According to DFT-HSE06, Ba(SCN)Cl (space group P21/m) has a computed VBM–CBM gap of 5.34 eV.

According to DFT-r2SCAN, Li7Tl (space group Fm-3m) has a computed VBM–CBM gap of 0.00 eV.

At the DFT-HSE06 level, TlLuSe2 (space group R-3m) shows a computed VBM–CBM gap of 1.46 eV.

According to r²SCAN+rVV10, LaYON (space group R3m) has a computed VBM–CBM gap of 0.00 eV.

At the DFT-HSE06 level, BaPbCl4 (space group Pmc21) shows a computed VBM–CBM gap of 4.71 eV.

According to DFT-r2SCAN, LiPd4H4 (space group I4/m) has a computed VBM–CBM gap of 0.00 eV.

At the DFT-HSE06 level, Na4BaSb2 (space group R-3m) shows a computed VBM–CBM gap of 1.38 eV.

At the DFT-HSE06 level, Cs2SnP2 (space group Ibam) shows a computed VBM–CBM gap of 2.06 eV.

According to DFT-r2SCAN, Cs3AuI2 (space group P-3m1) has a computed VBM–CBM gap of 3.57 eV.

At the G0W0 with spin-orbit coupling level, BaAgSeF (space group P4/nmm) shows a computed VBM–CBM gap of 2.58 eV.

According to DFT-HSE06, LiAu3Te2 (space group R-3m) has a computed VBM–CBM gap of 1.87 eV.

According to DFT-HSE06, FrGeCl3 (space group Cmc2_1) has a computed VBM–CBM gap of 2.54 eV.